compound; system; method; remark; shortest lattice parameter of the pseudocubic cell [Å]; median of the three pseudocubic lattice parameters [Å]; longest pseudocubic lattice parameter [Å]
polar Pca2₁ HfO₂ containing Sr on 6.25% of cation sites together with compensating O-site vacancies on 3.12% of O sites; epitaxial constraint: polar phase (111), biaxial strain 0%, orientation of lowest energy for this phase, 1 SQS, Hf₃₀Sr₂O₆₂; r2SCAN+rVV10; not checked against measurements; 5.022; 5.095; 5.257
antipolar Pbca phase of HfO₂ with Nd substituted on 6.25% of the cation sites and 1.56% of the O sites vacant for charge compensation; epitaxial constraint: polar phase (111), biaxial strain +2%, orientation of lowest energy for this phase, 1 SQS, Hf₃₀Nd₂O₆₃; r2SCAN+rVV10; not checked against measurements; 5.088; 5.105; 5.281
monoclinic (P21/c) Hf0.5Zr0.5O2 with Sr on 6.25% of the cation sites and compensating vacancies on 3.12% of the O sites; clamped to the polar phase's (001) plane at +2% biaxial strain, in its own lowest orientation, one quasi-random Hf15Zr15Sr2O62 cell; DFT (LDA); not checked against measurements; 5.102; 5.113; 5.324
antipolar orthorhombic (Pbca) HfO2 with In on 6.25% of the cation sites and compensating vacancies on 1.56% of the O sites; clamped to the polar phase's (001) plane at 0% biaxial strain, in its own lowest orientation, one quasi-random Hf30In2O63 cell; DFT-r2SCAN; not checked against measurements; 5.040; 5.057; 5.248
polar orthorhombic (Pca21) ZrO2 with uncompensated vacancies on 3.12% of the O sites; clamped to the polar phase's (001) plane at -2% biaxial strain, in its own lowest orientation, Zr32O62 cell; DFT (LDA); not checked against measurements; 4.917; 5.108; 5.225
Hf₀.₂₅Zr₀.₇₅O₂:Sr (6.25 cat%) in the monoclinic P21/c phase with compensating V_O on 3.12% of sites; zero pressure, one Zr₂₃Hf₇Sr₂O₆₂ SQS; DFT (LDA); not checked against measurements; 5.081; 5.207; 5.245
polar Pca2₁ ZrO₂ containing In on 6.25% of cation sites together with compensating O-site vacancies on 1.56% of O sites; epitaxial constraint: polar phase (001), biaxial strain 0%, orientation of lowest energy for this phase, 1 SQS, Zr₃₀In₂O₆₃; DFT-PBEsol; not checked against measurements; 5.060; 5.089; 5.257
monoclinic (P21/c) HfO2 with Sc on 6.25% of the cation sites and P on 6.25% of the cation sites; stress-free, one quasi-random Hf28Sc2P2O64 cell; r2SCAN+rVV10; not checked against measurements; 5.132; 5.134; 5.329